Simulation summary

| compound | case | functional | remark | O K-edge XANES peak height (absolute cross section, peak 1 of 2) [Mb] | oxygen K-edge photoabsorption cross section at peak 2 of 2 [Mb] |
|---|---|---|---|---|---|
| amorphous phase of In-Ga-Zn-O with 2:1:3 cation stoichiometry | O atom (neighbours Ga at 1.77 Å (which has 4 O), Zn at 1.88 Å (4 O), Zn at 1.97 Å (4 O)), quenched structure 2, no defects, broadening of 1 eV, energy axis shifted so the ZnO peak matches experiment | LAK with a full core hole on r2SCAN geometries | not checked against measurements; a learned potential made the glass | 1.13 | 0.53 |
| amorphous In-Ga-Zn oxide (In:Ga:Zn = 1:4:1) | O atom (neighbours Ga at 1.83 Å (which has 5 O), Ga at 1.86 Å (4 O), Zn at 2.06 Å (5 O)), defect-free, quenched sample 1, 1 eV broadening, energy scale calibrated to ZnO's measured peak | LAK with a full core hole on r2SCAN geometries | not checked against measurements; a learned potential made the glass | 1.03 | 0.81 |
| amorphous InGaZnO4 of low density (5.53 g/cm³) | O atom (neighbours Ga at 1.84 Å (which has 5 O), Zn at 1.95 Å (4 O), Zn at 1.98 Å (4 O), Zn at 2.28 Å (4 O)), defect-free, quenched sample 5, rearranged to a lower form, 1 eV broadening, energy scale calibrated to ZnO's measured peak | r2SCAN with a full core hole | not checked against measurements; a learned potential made the glass | 1.23 | 1.03 |
| amorphous In-Ga-Zn oxide (In:Ga:Zn = 1:3:6) | O atom (neighbours Zn at 1.86 Å (which has 4 O), Zn at 1.87 Å (4 O), Zn at 1.93 Å (4 O)), defect-free, quenched sample 8, 1 eV broadening, energy scale calibrated to ZnO's measured peak | r2SCAN with half a core hole | not checked against measurements; a learned potential made the glass | 1.22 | 0.59 |